Computed values

formula & space group & case & theory & remark & result & lab value \\
\hline
tetragonal CsAgCl2(100) surface & - & 7.4 Å thick & r²SCAN & - & surface energy 0.2 J/m² & - \\
orthorhombic Cd3SeTe2 & C222, no. 21 & - & r²SCAN & - & lattice constant a 6.423 Å; lattice constant b 19.23 Å; lattice constant c 6.413 Å & - \\
tetragonal LaCuIrGe2(100) surface & I-4m2, no. 119 & 4.2 Å thick & HSE06 & - & density of states within about 0.2 eV of the Fermi level 0.442 states/eV per atom & - \\
tetragonal SnGe9Si2 & P-4m2, no. 115 & V_Sn (q = 0) defect, 48-atom supercell, elemental reference states & r²SCAN & doubtful & defect formation energy 2.1 eV & - \\
B6P5N & P-62m & - & RPA@r2SCAN & doubtful: the cell and its end members may not have kept one structure & energy of mixing from BN and BP in the P63/mmc structure 174.1 meV/atom & - \\
B2 caesium hydride(110) surface & - & 15.8 Å thick & HSE06 & - & calculated smallest direct gap 3.616 eV & CsH (Fm-3m): band gap 4.4 eV (at zero pressure) \\
monoclinic Mo2ReSnS8 & Cm, no. 8 & Sb_Mo defect, 1 out of 4 & TM & - & density of states within about 0.4 eV of the Fermi level 0.231 states/eV per atom & - \\
cubic Ba4ScNb3O12 & Im-3m, no. 229 & V_O (q = 0) defect (next to 1 Nb and 1 Sc), 40-atom supercell, elemental reference states & HSE06 & doubtful: it includes the strain energy of another functional's geometry & defect formation energy 6.4 eV & - \\
GaSiSn2Bi2 & Pm & - & PBEsol & - & density 8.514 g/cm³; mean distance to the nearest neighbour 2.994 Å; mean distance from Ga to its 12 nearest neighbours 3.196 Å; mean distance from Si to its 12 nearest neighbours 3.196 Å & - \\
monoclinic V6W5Mo & C2/m, no. 12 & Ta_W defect (site 2 of 3), 1 out of 10 & HSE06 & - & density of states within about 0.4 eV of the Fermi level 0.781 states/eV per atom & - \\
V2CdBr6 & C2/m & sheet, 2 layers & rVV10 & not the ground state & cleavage energy 0.3 J/m² & - \\
hexagonal Ti2MoC2Si & P-6m2, no. 187 & Ti_Si (q = 0) defect (next to 6 Mo), 48-atom supercell & r²SCAN & - & density of states within about 0.4 eV of the Fermi level 0.380 states/eV per atom & - \\
rhombohedral Pt3Ag2(10-11) surface & R-3m, no. 166 & 9.6 Å thick & r2SCAN+SOC & - & work function 5.0 eV & - \\
trigonal La3Bi2S(11-20) surface & P-3m1, no. 164 & 8.9 Å thick & r2SCAN+SOC & - & calculated band gap 0.0 eV & - \\
cubic BaSr2O & Fd-3m, no. 227 & - & MS1 & - & calculated gap between filled and empty levels 0.000 eV & - \\
monoclinic Cs2BaI4 & C2/m, no. 12 & V_Ba (q = 0) defect, 28-atom supercell, elemental reference states & LDA & doubtful: it includes the strain energy of another functional's geometry & defect formation energy 6.1 eV & - \\
cubic Pd6Ag2B(111) surface & Fm-3m, no. 225 & 9.3 Å thick & HSE12s & - & density of states within about 0.2 eV of the Fermi level 0.207 states/eV per atom & - \\
2H-barium nickel trioxide(11-20) surface & P63/mmc, no. 194 & 5.6 Å thick & r²SCAN & - & ionization potential 4.7 eV & - \\
hexagonal BaCdOS(11-20) surface & P63mc, no. 186 & 4.2 Å thick & HISS & - & calculated band gap 3.9 eV & - \\
cubic Mg2RhAu & Fm-3m, no. 225 & - & r²SCAN & - & lattice constant a 6.324 Å & - \\
TaMo10 & C2/m & (110) surface, 4.1 Å film & rev-vdW-DF2 & - & work function 3.7 eV & - \\
monoclinic W2MoS4Te2 & Cm, no. 8 & sheet, 2 layers thick & r2SCAN+D3(BJ) & - & cleavage energy 0.5 J/m² & - \\
tetragonal Bi2O2Te (bismuth oxytelluride) & I4/mmm, no. 139 & P_Te defect, 1 out of 5 & HSE06 & - & calculated widest gap near the Fermi level 0.514 eV; calculated gap between filled and empty levels 0.000 eV & - \\
orthorhombic Ti3InO & Cmcm, no. 63 & - & r²SCAN & - & density of states within about 0.4 eV of the Fermi level 0.600 states/eV per atom & - \\